compound & symmetry & case & functional & N(E) within ~0.2 eV of EF [states/eV per atom] \\
\hline
BaTaO3 & Pm-3m & -2% biaxial strain in the (001) plane & DFT (r2SCAN) & 0.221 \\